formula & system & functional & remark & result \\
\hline
a Si dangling bond (backed by two Si and one O) with added Cl near the interface of La-doped HfO2/SiO2 on Si(001) & 0.4 Å into the Si from interface 4, the lower (001) face of Si against SiO2 & DFT-r2SCAN & one site in one model; the site was built around H, so may be tight; a lower structure may be missing; not checked against measurements & binding energy with respect to atomic Cl (positive = exothermic binding), q = 0 → 0 4.47 eV; BE relative to gas-phase atomic Cl (E$_{F}$ − E$_{V}$ = 0 in Si, positive = favorable binding) 4.47 eV; E$_{b}$ vs. free Cl atom (E$_{F}$ at Si midgap, positive if bound) 4.47 eV; Cl detachment energy to a free atom (electron chemical potential at the Si conduction band bottom, positive if bound) 4.47 eV \\
InGaZnO$_{4}$ (amorphous, low density, 4.75 g/cm³) & O atom (bonded to 1 In and 2 Ga; 3.93 Å from the defect) at interstitial H (charge -1; as a hydroxyl; nearest metals Ga at 2.4 Å, In at 2.5 Å, Zn at 2.7 Å, In at 2.9 Å and In at 3.0 Å) & HSE06 on r2SCAN geometries & such values missed their lab check; a learned potential made the glass; metals trap two of the electrons, and in HSE06 such forms are almost never as stable as charge +1 & ¹⁷O quadrupolar coupling constant C_Q 5.61 MHz \\
gas-phase reaction Bi(OH)2 → Bi(OH) + OH & - & ωB97M(2)//PBE0-D3(BJ) & not checked against measurements & bond dissociation energy at 298 K (as an enthalpy) 264.6 kJ mol⁻¹ \\
amorphous SiO2 with 4.1 F per nm² & C atom (bonded to H, N and C; one of 2 alike) of intact adsorbed pyridine, coverage 0.69 per nm² & HSE06 ΔSCF on r2SCAN+rVV10 geometries & not checked against measurements; one small patch, and a learned potential made the glass; the surface is metastable, as it has a lower form & core-level C 1s binding-energy shift (relative to C bonded to H, N and C in gaseous pyridine) 0.92 eV \\
P21/c monoclinic ZrO$_{2}$ with 6.25% Gd and 3.12% Ti cation-site substitution and 1.56% compensating O-site vacancies & fully relaxed Zr$_{29}$Gd$_{2}$TiO$_{63}$ supercell, one special quasi-random structure & DFT-HSE06 & not checked against measurements & direction-averaged optical permittivity 4.47 \\
splitting of chemisorbed CH$_{3}$C(CH$_{2}$)N into adsorbed CH$_{2}$C(CH$_{2}$)N and a hydrogen adatom on Al-terminated θ-CuAl$_{2}$(001) & - & harmonic transition-state theory on optB88-vdW//rev-vdW-DF2 & the same calculation in rev-vdW-DF2 missed its lab check on barriers; the surface itself rearranges & log10 of the forward rate constant in s⁻¹ at 200 °C 3.4; log10 of the forward rate constant in s⁻¹ at 300 °C 4.9; log10 of the forward rate constant in s⁻¹ at 400 °C 6.1; lg(k$_{rev}$/s⁻¹) at 300 °C, site-normalised, unit coverages 2.0 \\
Si solute at the bcc Mo Σ13 (510)[001] STGB & interstitial, 1.32 solute atoms/nm² & DFT-r2SCAN & - & minimum Si-Mo distance 2.48 Å; Bader charge q$_{B}$ of the Si impurity -0.73 e; Δδ$_{n}$ (normal expansion, relative to clean GB) 0.15 Å \\
amorphous In-Ga-Zn oxide (In:Ga:Zn = 4:1:1) & O atom (bonded to 4 In; 2.77 Å from the defect) at an O vacancy holding one H (charge +1; as H on metal; the missing O was bonded to 4 In; nearest metals In at 2.0 Å, In at 2.1 Å, In at 2.2 Å, In at 2.8 Å and In at 3.7 Å) & LAK on r2SCAN geometries & such values missed their lab check; a learned potential made the glass; the sign means little, as η is near 1 & ¹⁷O quadrupolar coupling constant C_Q -2.71 MHz \\
gas-phase dissociation RhMe2 → RhMe + CH3 & - & r2SCAN-D4//ωB97X-D3(BJ) & not checked against measurements; a ground state's spin is unsure & energy required to break the bond at T = 0 K 2.36 eV \\
amorphous phase of In-Ga-Zn-O with 3:1:1 cation stoichiometry & O atom (neighbours Ga at 1.85 Å (which has 4 O), In at 2.15 Å (6 O), In at 2.18 Å (6 O); 3.21 Å from the defect) at an O vacancy (charge 0; the missing O was bonded to 2 In and 1 Ga; nearest metals Ga at 1.6 Å, In at 1.9 Å, In at 2.6 Å, In at 3.5 Å and In at 3.7 Å), convolved with a 1 eV broadening function, energies calibrated on the observed peak of ZnO & r2SCAN with half a core hole & such values missed their lab check; a learned potential made the glass; it may ionize in a larger cell & X-ray absorption onset E$_{onset}$ at the O K edge (0.25 Mb criterion) 531.75 eV; absorption-weighted mean photon energy ⟨E⟩ at the O K edge from 528 to 548 eV 538.45 eV; location of the 1st of 2 maxima in the O K-edge absorption cross-section 534.3 eV; energy position of oxygen K-edge XANES peak 2 of 2 539.2 eV \\
(La + F)-doped rutile TiO$_{2}$ (16-f.u. cell, 1 Ti replaced with La, 1 O replaced with F) & most stable configuration found, cell and ions fully relaxed, Cm symmetry, ideal rutile axes (a ≤ b) & DFT-PBEsol & not checked against measurements; the rutile cell is partly reconstructed; the rutile cell can't hold a distortion that may lower it & lattice parameter a 4.635 Å; length of lattice vector b 4.645 Å; cell length c 3.009 Å; volume per f.u. 32.38 Å³; maximum deviation of the cell angles from 90° 1.7 degrees \\
gas-phase reaction cyclo[C(CH2CH3)(SiCl3)CHCHCHCH] → cyclo[C(SiCl3)CHCHCHCH] + C2H5 & - & r2SCAN-D4//PBE0-D3(BJ) & - & reaction enthalpy Δ$_{r}$H at T = 298 K 256.7 kJ mol⁻¹ \\